Calculated properties

NiPbH6 (R-3m) | optB88-vdW | lowest q = 0 optical phonon frequency ν_opt (minus sign if imaginary) 20.36 1/cm
half-Heusler HfPtPb (F-43m) | PBEsol | lowest q = 0 optical phonon frequency ν_opt (minus sign if imaginary) 131.2 1/cm | birefringence Δn (ne − no) 0.000
PbAl₄Co₅ (P4/mmm, no. 123) | PET-OMat-S (machine-learned potential) | lowest q = 0 optical phonon frequency ν_opt (minus sign if imaginary) 44.00 1/cm
Co2Ni (P-3m1) | MACE-MPA-0 (machine-learned potential) | lowest q = 0 optical phonon frequency ν_opt (minus sign if imaginary) 113.4 1/cm
Rb₂GeBr₂I₂ (I4/mmm, no. 139) | PBEsol | lowest q = 0 optical phonon frequency ν_opt (minus sign if imaginary) 32.02 1/cm
SnMgCs₂Te₄ (I4̄2m, no. 121) | PBEsol | lowest q = 0 optical phonon frequency ν_opt (minus sign if imaginary) 40.13 1/cm | ⟨ε∞⟩ 6.636 | n_avg (long-wavelength limit, mean over directions) 2.576
GaMo₄C₂P (P6̄m2, no. 187) | PET-OMat-S (machine-learned potential) | lowest q = 0 optical phonon frequency ν_opt (minus sign if imaginary) 82.46 1/cm
PbCsSb (P6₃mc, no. 186) | PBEsol | lowest q = 0 optical phonon frequency ν_opt (minus sign if imaginary) 25.65 1/cm